Calculated properties

r2SCAN+U predicts that CdNiO3 in R-3 has a formation enthalpy of -0.95 eV per atom.
r²SCAN predicts that WRh2 in Immm has a formation enthalpy of -0.18 eV per atom.
r2SCAN+rVV10 gives ordered RbLiHg0.5Cd0.5S2 in P-4m2 a formation enthalpy of -1.14 eV per atom.
r²SCAN gives Pa2Fe3Co in P63/mmc a formation enthalpy of -0.07 eV per atom.
r2SCAN+rVV10 predicts that Ag9Si2O8(NO3) in P1 has a formation enthalpy of -0.95 eV per atom.
r²SCAN gives BiPtO in P4/nmm a formation enthalpy of -0.52 eV per atom.
r²SCAN gives Al16SiSb15 in I-43m a formation enthalpy of -0.23 eV per atom.
r²SCAN predicts that WSb6O12 in R-3 has a formation enthalpy of -1.57 eV per atom.